First-principles data

Within r²SCAN+rVV10, a free-standing (011) slab of monoclinic (P21/c) Hf0.5Zr0.5O2 with 6 cation layers (Hf/Zr/Hf/Zr plane sequence, bare faces) (remark: not checked against measurements) is found to have an out-of-plane distance between metal-ion layers 1 and 2, numbered from each free surface and averaged over the two of 1.258 Å, an out-of-plane distance between metal-ion layers 2 and 3, numbered from each free surface and averaged over the two of 2.294 Å and an out-of-plane distance between metal-ion layers 3 and 4, numbered from each free surface and averaged over the two of 1.448 Å.
a free-standing (100) slab of monoclinic (P21/c) HfO2 with 6 cation layers (each surface carrying 2 added H2O per 27 Å²) was studied in r²SCAN+rVV10 (remark: not checked against measurements), where its out-of-plane distance between metal-ion layers 1 and 2, numbered from each free surface and averaged over the two equals 2.256 Å, its out-of-plane distance between metal-ion layers 2 and 3, numbered from each free surface and averaged over the two equals 2.780 Å and its out-of-plane distance between metal-ion layers 3 and 4, numbered from each free surface and averaged over the two equals 2.242 Å.
Within r²SCAN+rVV10, a slab model of the orthorhombic Pca21 ZrO2 (101) surface (free-standing, 8 cation layers) (polar along c, 1×2 lateral cell, O²⁻ excess on the positive face and equal deficit on the negative face, each 1 per 74 Å²) (remark: not checked against measurements) is found to have an interlayer spacing between cation layers 1 and 2 (numbered from the positively polarized surface) of 1.475 Å, an interlayer spacing between cation layers 2 and 3 (numbered from the positively polarized surface) of 1.968 Å, an interlayer spacing between cation layers 3 and 4 (numbered from the positively polarized surface) of 1.788 Å, an interlayer spacing between cation layers 4 and 5 (numbered from the positively polarized surface) of 1.836 Å, an interlayer spacing between cation layers 5 and 6 (numbered from the positively polarized surface) of 1.819 Å and an interlayer spacing between cation layers 6 and 7 (numbered from the positively polarized surface) of 1.897 Å.